DFT results

[r²SCAN+rVV10] CsAlSi (P4/nmm): real part of the dielectric constant at a wavelength of 633 nm = 14, imaginary dielectric function ε_2(633 nm) = 5.5